Calculated properties

We ran PBE+D3(BJ) on a cadmium-for-gallium substitution (Cd_Ga) in beta-gallium selenide (1 out of 16) (remark: doubtful) and found that its substitution energy is 1.0 eV. When an antimony-for-arsenic substitution (Sb_As) (site 2 of 5) in trigonal As5 In6 P1 [P3m1] (1 out of 20) is calculated with r2SCAN, the substitution energy is 0.5 eV. When a chlorine-for-sulfur substitution (Cl_S) in trigonal S1 Se1 W1 [P-3m1] (1 out of 8) is calculated with PBE+D3(BJ), the substitution energy is 1.5 eV. When an indium-for-tin substitution (In_Sn) in trigonal Ge5 Sn1 [P3m1] (1 out of 4) is calculated with PET-OMat-S (machine-learned potential), the substitution energy is 0.3 eV. When a substitutional aluminum impurity (Al_In) in hcp indium (1 out of 36) is calculated with r2SCAN (remark: doubtful: it includes the strain energy of another functional's geometry), the substitution energy is 0.6 eV. We ran LDA on an arsenic-for-tellurium substitution (As_Te) in rhombohedral ordered HgS0.5Te0.5 [R3m] (1 out of 7) (remark: doubtful: it includes the strain energy of another functional's geometry) and found that its substitution energy is 0.6 eV. We ran r²SCAN+D3(BJ) on Bi substituting for Sn in SnGe2O6 [C2/c] (1 in 4) (remark: doubtful: it includes the strain energy of another functional's geometry) and found that its substitution energy is 2.9 eV. When Mo substituting for Ta in TaNbO5 [Pm] (1 in 4) is calculated with PBEsol, the substitution energy is 3.5 eV. We ran PBEsol+D3(BJ) on P substituting for Te (site 3 of 3) in BiSb3Se3Te3 [Cm] (1 in 9) (remark: doubtful: it includes the strain energy of another functional's geometry) and found that its substitution energy is 1.0 eV. We ran rev-vdW-DF2 on a lead-for-indium substitution (Pb_In) in trigonal ordered In0.25Ga0.75S [P3m1] (1 out of 4) (remark: doubtful: it includes the strain energy of another functional's geometry) and found that its substitution energy is 1.6 eV. When a tin-for-gallium substitution (Sn_Ga) in fluorite-type AuGa2 (1 out of 16) is calculated with MACE-MPA-0 (machine-learned potential), the substitution energy is 0.3 eV. We ran PBE on an indium-for-mercury substitution (In_Hg) in rhombohedral C1 Cu3 Hg1 [R-3m] (1 out of 7) and found that its substitution energy is 0.0 eV.